Simulation summary

Calculations on Zr3CoRuSn3 [P-62c] with PET-OMat-S (machine-learned potential) yield a ΔH_f of -0.47 eV/atom.
With PBEsol+DMFT, we obtain for the (110) facet of CrFe2Al [P4/mmm] (5.9-Å-thick slab) a long-time d-shell moment in the paramagnet (maximum over sites) of 0.677 μB, a maximum equal-time d-shell moment of 2.215 μB and a quasiparticle mass renormalization of 1.729.
Calculations on the (10-10) surface of Tl2MnGeCl6 [R-3] (8.3 Å film) with PBEsol (remark: not the ground state) yield a largest local spin magnetic moment μ_spin of 4.215 μB.
With PBEsol, we obtain for a neutral Co vacancy in shandite Co3Sn2Se2 [R-3m] (28-atom cell) (remark: doubtful) a net spin magnetisation per cell of 0.000 μB.
Calculations on the (110) facet of Ca3LaGe2 [Pmc2_1] (12.7-Å-thick slab) with r²SCAN+D3(BJ)-ATM yield a DOS within ~0.2 eV of E_F of 0.451 states/eV per atom.
Calculations on L10 manganese aluminum with HSE06 yield a DOS within ~0.4 eV of E_F of 0.394 states/eV per atom, a near-E_F spin polarization of -40.19 % and a largest local spin magnetic moment μ_spin of 3.924 μB. Experiment gives MnAl (τ, P4/mmm) an ordered moment of 1.94 μB (for Mn).
Calculations on Cl substituting for Se (site 5 of 7) in Hf2Ta2Se7Te [Pm] (1 in 14) with PET-MAD-S 1.6 (machine-learned potential) (remark: doubtful: it includes the strain energy of another functional's geometry) yield a substitutional energy of -0.62 eV.
Calculations on calcium at the palladium position (site 3 of 3) in vysotskite (palladium monosulfide) [P4_2/m] (substitution level 1/16) with vdW-DF3-opt2 (remark: doubtful: it includes the strain energy of another functional's geometry) yield a substitutional energy of -2.50 eV.
With rMS-RPBEl, we obtain for Cd substituting for Cr in Cr3Si [Pm-3n] (1 in 24) a DOS within ~0.4 eV of E_F of 0.729 states/eV per atom.
With r²SCAN+rVV10, we obtain for a neutral lanthanum monovacancy in La2Rh3Co2B4 [Fmmm] (pure-element reservoirs, 33-atom supercell) a formation enthalpy of 3.15 eV.
With rev-vdW-DF2, we obtain for yttrium at the barium position in tetragonal barium metatitanate [P4mm] (substitution level 1/8) a theoretical largest energy gap near the Fermi level of 2.012 eV and a theoretical ε(lowest unoccupied) − ε(highest occupied) of 0.000 eV. Experiment gives undoped BaTiO3 (perovskite, P4mm) a band gap of 3.3 eV (approximate).
With r²SCAN+D3(BJ)-ATM, we obtain for the (100) facet of InAl2P2Sb [Imm2] (12.3-Å-thick slab) a γ_surf of 0.76 J/m².
Calculations on the (100) facet of Y3IrO [Cmcm] (7.3-Å-thick slab) with HSE06 (remark: doubtful: it includes the strain energy of another functional's geometry) yield a γ_surf of 1.09 J/m².
With HSE06+D3(BJ), we obtain for an isolated sheet of Hf3S2SeTe3 [Cm] (layer number N = 1) (remark: doubtful) a CBM depth below vacuum of 4.65 eV.
With LDA, we obtain for Ca3Mn6S2I16 [P1] (far configuration) a net spin magnetisation per cell of 28 μB and a largest local spin magnetic moment μ_spin of 4.421 μB.
With r²SCAN+SOC, we obtain for the (11-20) surface of HfTiN2 [R-3m] (7.7 Å film) a DOS within ~0.2 eV of E_F of 0.546 states/eV per atom.